Calculated properties

According to DFT-r2SCAN, the (001) ZrLiSb surface in P4/nmm, #129 has a γ_surf of 0.83 J m-2.

According to DFT-r2SCAN, the (112) Ge2SiS6 surface in Ibam, #72 (remark: perhaps lowered by a distortion) has a γ_surf of 0.39 J m-2.

According to DFT-r2SCAN, ordered Sr0.25Ca1.75Hf3O8 in Cm, #8 has a bulk modulus B of 124 GPa.

According to DFT-r2SCAN, Ti4Sr4O11 in Amm2, #38 has a bulk modulus B of 163 GPa.